Simulation summary

| Formula | Symmetry | Case | Functional | Remark | Result |
|---|---|---|---|---|---|
| Pt5Ni4 | C2/m | (001) surface, 7.6 Å film | GGA-PBEsol | - | electronic DOS in a window of about ±0.2 eV centered on the Fermi energy 1.707 states/eV per atom; spin polarization near the Fermi level -37.81 %; maximum local spin moment 0.685 μB |
| B12SbP | R3m | - | r²SCAN | doubtful: it includes the strain energy of another functional's geometry | excess enthalpy over a mechanical mixture of R-3m B6Sb and R-3m B6P 22.88 meV/atom |
| Ba2PtPd | P2_1/m | (010) face, 4.6 Å film | SG4 | - | calculated band gap 0.00 eV |
| Sc2S3 | C2/c | (010) face, 10.8 Å film | HSE | - | electron affinity χ 3.82 eV |
| BaCuO2 | P3_121 | (10-10) face, 6.5 Å film | HSE | - | calculated band gap 1.43 eV |
| Cd2Zn2SeTe3 | P-4m2 | bismuth on the tellurium site (BiTe) (next to 4 Cd), 1 in 12 | SCAN+rVV10 | - | calculated ε(lowest unoccupied) − ε(highest occupied) 0.000 eV |
| TaVSi2AsP | P4mm | - | r²SCAN | - | unit-cell parameter a 3.411 Å; lattice constant c 7.577 Å; crystallographic density Dx 7.420 g cm⁻³; nearest-neighbor distance averaged over all atoms 2.528 Å; mean interatomic distance between arsenic and its 9 nearest neighbouring atoms 2.761 Å; mean interatomic distance between phosphorus and its 9 nearest neighbouring atoms 2.751 Å |
| AlNbO4 | F-43m | phosphorus on the oxygen site (PO), 1 in 16 | DSH | doubtful | calculated widest band gap in the vicinity of the Fermi level 4.822 eV |